AM05 gives ZnHgPb2O6 (space group R3) a mixing enthalpy with respect to R3c ZnPbO3 and R3c HgPbO3 of 8.947 meV atom⁻¹.